Calculated properties

## fluorinated monoclinic HfO2(-111), with 18.3 F per nm², top Hf atom (originally bonded to 6 F; already out on the surface, 6.3 Å from its lattice site) carrying 2 SCH3 (the surface has 2 F fewer), in a rebuilt form of the surface, 1.31 nm² cell
r²SCAN+rVV10 results
remark: includes a rearrangement of the surface; the surface has many rebuilt forms, and lower ones may exist; the surface is metastable, as it has a lower form
Hf Bader charge: 2.66 e
total Bader charge of the ligands: -0.92 e
outward displacement of the Hf atom: -0.18 Å
d_min(Hf–surface): 2.16 Å
number of remaining Hf–surface bonds: 2

## Mg3CdTe4 [P-43m], Hf on Mg's site, an ordered alloy
r²SCAN+rVV10 results
remark: this charge state isn't settled
QTAIM charge of the Hf atom with the defect in the 0 charge state: 1.74 e